Calculated properties

| Crystal | Space group | System | Theory | Result |
|---|---|---|---|---|
| orthorhombic YScAlN3 | Imm2 | uniaxial strain ∥ [001]: +3.6% | DFT (r2SCAN) | a-axis lattice constant 3.146 Å; lattice constant b 4.598 Å; c 9.842 Å; mass density 4.732 g/cm³; mean nearest-neighbor separation 2.176 Å; shortest Y nearest-neighbour distance 2.301 Å |
| orthorhombic SnSiO4 | Pmn21 | +2.4% biaxial strain parallel to (001) | DFT-PBE | a-axis lattice constant 3.059 Å; lattice constant b 9.408 Å; c 4.368 Å; mass density 5.569 g/cm³; mean nearest-neighbor separation 1.881 Å; shortest Si nearest-neighbour distance 1.770 Å |